First-principles data

HfO<sub>2</sub>:Zr (Pca2₁, Zr on 50% of cation sites), cell and ions relaxed to zero stress, single Hf<sub>16</sub>Zr<sub>16</sub>O<sub>64</sub> SQS cell by r²SCAN (remark: not checked against measurements) => Hill average of the bulk modulus, K<sub>H</sub> 214 GPa, isotropic aggregate shear modulus, (G<sub>V</sub> + G<sub>R</sub>)/2 113 GPa
m-HfO<sub>2</sub> (P21/c) with Zr on 50% of cation sites, layered dopant ordering in contiguous cation planes normal to the polar-phase c axis, unstrained Hf<sub>16</sub>Zr<sub>16</sub>O<sub>64</sub> supercell by r2SCAN+rVV10 (remark: not checked against measurements) => Hill average of the bulk modulus, K<sub>H</sub> 180 GPa, isotropic aggregate shear modulus, (G<sub>V</sub> + G<sub>R</sub>)/2 99 GPa
polar orthorhombic HfO<sub>2</sub> (space group Pca2_1) with 6.25% of the cations replaced by In and 6.25% by Ta, cell and ions relaxed to zero stress, single Hf<sub>28</sub>In<sub>2</sub>Ta<sub>2</sub>O<sub>64</sub> SQS cell by r2SCAN+rVV10 (remark: not checked against measurements) => Hill average of the bulk modulus, K<sub>H</sub> 222 GPa, isotropic aggregate shear modulus, (G<sub>V</sub> + G<sub>R</sub>)/2 117 GPa
polar orthorhombic (Pca21) ZrO2 with Dy on 6.25% of the cation sites and compensating vacancies on 1.56% of the O sites, stress-free, one quasi-random Zr30Dy2O63 cell by r2SCAN+rVV10 (remark: not checked against measurements) => Hill average of the bulk modulus, K<sub>H</sub> 206 GPa, isotropic aggregate shear modulus, (G<sub>V</sub> + G<sub>R</sub>)/2 99 GPa
Hf<sub>0.5</sub>Zr<sub>0.5</sub>O<sub>2</sub>:Ce (Pca2₁, Ce on 25% of cation sites), cell and ions relaxed to zero stress, single Hf<sub>12</sub>Zr<sub>12</sub>Ce<sub>8</sub>O<sub>64</sub> SQS cell by r2SCAN+rVV10 (remark: not checked against measurements) => Hill average of the bulk modulus, K<sub>H</sub> 215 GPa, isotropic aggregate shear modulus, (G<sub>V</sub> + G<sub>R</sub>)/2 93 GPa
tetragonal (P42/nmc) HfO<sub>2</sub>:B with B at a cation-site fraction of 6.25% and compensating V_O at an O-site fraction of 1.56%, cell and ions relaxed to zero stress, single Hf<sub>30</sub>B<sub>2</sub>O<sub>63</sub> SQS cell by r2SCAN+rVV10 (remark: not checked against measurements; the tetragonal cell is distorted, and is tetragonal only on average) => Hill average of the bulk modulus, K<sub>H</sub> 197 GPa, isotropic aggregate shear modulus, (G<sub>V</sub> + G<sub>R</sub>)/2 69 GPa
Fe-substituted polar orthorhombic ZrO<sub>2</sub> with Fe on 6.25% of cation sites and 1.56% of the O sites vacant to compensate it, cell and ions relaxed to zero stress, single Zr<sub>30</sub>Fe<sub>2</sub>O<sub>63</sub> SQS cell by r2SCAN+rVV10 (remark: not checked against measurements) => Hill average of the bulk modulus, K<sub>H</sub> 205 GPa, isotropic aggregate shear modulus, (G<sub>V</sub> + G<sub>R</sub>)/2 96 GPa
polar orthorhombic (Pca21) ZrO2 with Lu on 12.5% of the cation sites and Ta on 12.5% of the cation sites, stress-free, one quasi-random Zr24Lu4Ta4O64 cell by r2SCAN+rVV10 (remark: not checked against measurements) => Hill average of the bulk modulus, K<sub>H</sub> 202 GPa, isotropic aggregate shear modulus, (G<sub>V</sub> + G<sub>R</sub>)/2 106 GPa
Hf<sub>0.5</sub>Zr<sub>0.5</sub>O<sub>2</sub>:Ti (Pca2₁, Ti on 3.12% of cation sites), cell and ions relaxed to zero stress, single Zr<sub>16</sub>Hf<sub>15</sub>TiO<sub>64</sub> SQS cell by r2SCAN+rVV10 (remark: not checked against measurements) => Hill average of the bulk modulus, K<sub>H</sub> 210 GPa, isotropic aggregate shear modulus, (G<sub>V</sub> + G<sub>R</sub>)/2 113 GPa
monoclinic (P21/c) ZrO2 with Y on 3.12% of the cation sites, Sc on 3.12% of the cation sites and compensating vacancies on 1.56% of the O sites, stress-free, one quasi-random Zr30YScO63 cell by r2SCAN+rVV10 (remark: not checked against measurements) => Hill average of the bulk modulus, K<sub>H</sub> 171 GPa, isotropic aggregate shear modulus, (G<sub>V</sub> + G<sub>R</sub>)/2 90 GPa
Ca-substituted polar orthorhombic HfO<sub>2</sub> with Ca on 6.25% of cation sites and 3.12% of the O sites vacant to compensate it, cell and ions relaxed to zero stress, single Hf<sub>30</sub>Ca<sub>2</sub>O<sub>62</sub> SQS cell by r2SCAN+rVV10 (remark: not checked against measurements) => Hill average of the bulk modulus, K<sub>H</sub> 214 GPa, isotropic aggregate shear modulus, (G<sub>V</sub> + G<sub>R</sub>)/2 105 GPa
P42/nmc-phase ZrO<sub>2</sub> with 3.12% La and 3.12% Al cation substitution, compensated by vacancies on 1.56% of the O sites, cell and ions relaxed to zero stress, single Zr<sub>30</sub>LaAlO<sub>63</sub> SQS cell by r2SCAN+rVV10 (remark: not checked against measurements) => Hill average of the bulk modulus, K<sub>H</sub> 174 GPa, isotropic aggregate shear modulus, (G<sub>V</sub> + G<sub>R</sub>)/2 65 GPa
monoclinic HfO<sub>2</sub> of space group P21/c doped with Al (6.25% of cation sites) and Ce (3.12% of cation sites), compensated by vacancies on 1.56% of O sites, cell and ions relaxed to zero stress, single Hf<sub>29</sub>Al<sub>2</sub>CeO<sub>63</sub> SQS cell by r2SCAN+rVV10 (remark: not checked against measurements) => Hill average of the bulk modulus, K<sub>H</sub> 191 GPa, isotropic aggregate shear modulus, (G<sub>V</sub> + G<sub>R</sub>)/2 99 GPa
tetragonal (P42/nmc) ZrO2 with Sc on 12.5% of the cation sites and Ta on 12.5% of the cation sites, stress-free, one quasi-random Zr24Sc4Ta4O64 cell by r2SCAN+rVV10 (remark: not checked against measurements) => Hill average of the bulk modulus, K<sub>H</sub> 174 GPa, isotropic aggregate shear modulus, (G<sub>V</sub> + G<sub>R</sub>)/2 53 GPa
Hf<sub>0.5</sub>Zr<sub>0.5</sub>O<sub>2</sub>:Sn (polar orthorhombic, Pca2_1) with Sn on 6.25% of cation sites and 1.56% of O sites vacant, the vacancies uncompensated, cell and ions relaxed to zero stress, single Hf<sub>15</sub>Zr<sub>15</sub>Sn<sub>2</sub>O<sub>63</sub> SQS cell by r2SCAN+rVV10 (remark: not checked against measurements) => Hill average of the bulk modulus, K<sub>H</sub> 200 GPa, isotropic aggregate shear modulus, (G<sub>V</sub> + G<sub>R</sub>)/2 107 GPa
ZrO<sub>2</sub>:Te (Pca2₁, Te on 6.25% of cation sites), cell and ions relaxed to zero stress, single Zr<sub>30</sub>Te<sub>2</sub>O<sub>64</sub> SQS cell by GGA-PBEsol (remark: not checked against measurements) => Hill average of the bulk modulus, K<sub>H</sub> 200 GPa, isotropic aggregate shear modulus, (G<sub>V</sub> + G<sub>R</sub>)/2 99 GPa
tetragonal (P42/nmc) ZrO2 with La on 3.12% of the cation sites, Ga on 3.12% of the cation sites and compensating vacancies on 1.56% of the O sites, stress-free, one quasi-random Zr30LaGaO63 cell by r2SCAN+rVV10 (remark: not checked against measurements) => Hill average of the bulk modulus, K<sub>H</sub> 181 GPa, isotropic aggregate shear modulus, (G<sub>V</sub> + G<sub>R</sub>)/2 70 GPa
Mn-substituted polar orthorhombic ZrO<sub>2</sub> with Mn on 9.38% of cation sites and 4.69% of the O sites vacant to compensate it, cell and ions relaxed to zero stress, single Zr<sub>29</sub>Mn<sub>3</sub>O<sub>61</sub> SQS cell by LDA (remark: not checked against measurements; a more distorted form of the stress-free polar phase is lower) => Hill average of the bulk modulus, K<sub>H</sub> 190 GPa, isotropic aggregate shear modulus, (G<sub>V</sub> + G<sub>R</sub>)/2 80 GPa
Hf<sub>0.5</sub>Zr<sub>0.5</sub>O<sub>2</sub>:Te (Pca2₁, Te on 12.5% of cation sites), cell and ions relaxed to zero stress, single Hf<sub>14</sub>Zr<sub>14</sub>Te<sub>4</sub>O<sub>64</sub> SQS cell by LDA (remark: not checked against measurements) => Hill average of the bulk modulus, K<sub>H</sub> 216 GPa, isotropic aggregate shear modulus, (G<sub>V</sub> + G<sub>R</sub>)/2 106 GPa
Eu-doped m-HfO<sub>2</sub> (P21/c), 6.25 cat% Eu, with 1.56% compensating O vacancies, cell and ions relaxed to zero stress, single Hf<sub>30</sub>Eu<sub>2</sub>O<sub>63</sub> SQS cell by r2SCAN+rVV10 (remark: not checked against measurements) => Hill average of the bulk modulus, K<sub>H</sub> 196 GPa, isotropic aggregate shear modulus, (G<sub>V</sub> + G<sub>R</sub>)/2 95 GPa
lanthanum- and aluminum-doped Pca2_1 ZrO<sub>2</sub> with the two dopants on 6.25% and 6.25% of the cation sites respectively and 3.12% of the O sites vacant for charge compensation, cell and ions relaxed to zero stress, single Zr<sub>28</sub>La<sub>2</sub>Al<sub>2</sub>O<sub>62</sub> SQS cell by HSE (remark: not checked against measurements; the polar phase is strongly distorted) => Hill average of the bulk modulus, K<sub>H</sub> 175 GPa, isotropic aggregate shear modulus, (G<sub>V</sub> + G<sub>R</sub>)/2 73 GPa
t-phase Hf<sub>0.5</sub>Zr<sub>0.5</sub>O<sub>2</sub> (P42/nmc) doped with 3.12% Gd (cation-site basis) and 1.56% F (anion-site basis), cell and ions relaxed to zero stress, single Zr<sub>16</sub>Hf<sub>15</sub>GdO<sub>63</sub>F SQS cell by r2SCAN+rVV10 (remark: not checked against measurements) => Hill average of the bulk modulus, K<sub>H</sub> 193 GPa, isotropic aggregate shear modulus, (G<sub>V</sub> + G<sub>R</sub>)/2 71 GPa
monoclinic P21/c HfO<sub>2</sub> with uncompensated V_O on 3.12% of the O sites, unstrained Hf<sub>32</sub>O<sub>62</sub> supercell by r2SCAN+rVV10 (remark: not checked against measurements) => Hill average of the bulk modulus, K<sub>H</sub> 185 GPa, isotropic aggregate shear modulus, (G<sub>V</sub> + G<sub>R</sub>)/2 101 GPa
polar orthorhombic (Pca21) Hf0.5Zr0.5O2 with La on 6.25% of the cation sites, compensating vacancies on 1.56% of the O sites and uncompensated vacancies on 3.12% of the O sites, stress-free, one quasi-random Hf15Zr15La2O61 cell by HSE (remark: not checked against measurements) => Hill average of the bulk modulus, K<sub>H</sub> 194 GPa, isotropic aggregate shear modulus, (G<sub>V</sub> + G<sub>R</sub>)/2 99 GPa